Calculated properties

Formula  Space group  Case  expt.  Method  Result
CsAgI$_2$  No. 129  -  -  r2SCAN+D4  lowest optical phonon at the zone centre (negative if imaginary) 19.83 cm⁻¹; mean electronic relative permittivity 3.743; long-wavelength refractive index (mean over directions) 1.935
MgWF$_6$  No. 225  -  -  PET-MAD-S 1.6 (machine-learned potential)  lowest optical phonon at the zone centre (negative if imaginary) 70.35 cm⁻¹
sulfur(IV) oxide (SO$_2$)  No. 4  at 3 GPa  -  r2SCAN+D3(BJ)  lowest optical phonon at the zone centre (negative if imaginary) 78.45 cm⁻¹
Cd$_3$Mg$_2$SeTe$_4$  No. 119  at 4 GPa  -  DFT-r2SCAN  lowest optical phonon at the zone centre (negative if imaginary) 22.45 cm⁻¹; mean electronic relative permittivity 6.282; long-wavelength refractive index (mean over directions) 2.506
TiIr$_2$Al  No. 225  -  -  SOGGA  lowest optical phonon at the zone centre (negative if imaginary) 69.94 cm⁻¹
CrNi$_2$Ag  No. 123  -  -  MACE-MPA-0 (machine-learned potential)  lowest optical phonon at the zone centre (negative if imaginary) 92.03 cm⁻¹
gallia (Ga$_2$O$_3$)  No. 206  at 4.5 GPa  Ga2O3 (C2/m) at ambient pressure: refractive index 1.93; Ga2O3 (β, C2/m) at ambient pressure: electronic permittivity 3.6  DFT-PBEsol  lowest optical phonon at the zone centre (negative if imaginary) 142.3 cm⁻¹; mean electronic relative permittivity 4.259; long-wavelength refractive index (mean over directions) 2.064; birefringence (extraordinary less ordinary index) 0.000
RbIF$_6$  No. 148  -  -  SevenNet-0 (machine-learned potential)  lowest optical phonon at the zone centre (negative if imaginary) -170.2 cm⁻¹
CaYIrRh3  R3m  +1.2% shear strain between [0001] and [1-100]  -  DFT-r2SCAN  lowest optical phonon at the zone centre (negative if imaginary) 85.00 cm⁻¹
ZnTiO3  P-1  +1% biaxial strain in the (001) plane  -  DFT-r2SCAN  lowest optical phonon at the zone centre (negative if imaginary) 86.27 cm⁻¹; mean electronic relative permittivity 3.732; long-wavelength refractive index (mean over directions) 1.932
In$_2$Si  No. 12  -  -  DFT-PBEsol  lowest optical phonon at the zone centre (negative if imaginary) 18.52 cm⁻¹
InAl5AsSb5  P3m1  -1.5% biaxial strain in the (11-20) plane  -  PET-MAD-S 1.6 (machine-learned potential)  lowest optical phonon at the zone centre (negative if imaginary) 28.65 cm⁻¹
Ba$_2$CuPtGe$_6$  No. 38  -  -  DFT-PBEsol  lowest optical phonon at the zone centre (negative if imaginary) 81.49 cm⁻¹
BaYSe2F  P4/mmm  -1% biaxial strain in the (001) plane  -  DFT-PBEsol  lowest optical phonon at the zone centre (negative if imaginary) 39.88 cm⁻¹; mean electronic relative permittivity 5.871; long-wavelength refractive index (mean over directions) 2.423; birefringence (extraordinary less ordinary index) -0.396
Al4NP2As  Pm  on the lattice of Ga4NP2As  -  GFN1-xTB (tight binding)  lowest optical phonon at the zone centre (negative if imaginary) 74.50 cm⁻¹
Ti$_2$Mo$_3$WC$_3$  No. 156  -  -  PET-OMAD-S (machine-learned potential)  lowest optical phonon at the zone centre (negative if imaginary) 35.81 cm⁻¹